LaRhSi [I41md] | r2SCAN | density 6.86 g/cm³ | cohesive energy 5.67 eV/atom | states at Fermi level 0.594 per eV per atom
YHfRh2 [Cmcm, No. 63] | r2SCAN+rVV10 | volume 18.9 Å³ per atom